r2SCAN meta-GGA predicts that In$_{11}$Pd$_6$Y$_5$ in No. 65 has a formation energy of -0.72 eV/atom.